DFT results

Si₂Cl₆ adsorbed on the Si-terminated Mo₃Si(110) surface pre-covered by 7.4 Cl nm⁻², slab area 1.35 × 10⁻¹⁴ cm² per cell by rev-vdW-DF2 => intra-adsorbate Cl–Si bond length 2.05 Å, intramolecular Si–Si bond length of the adsorbed species 2.35 Å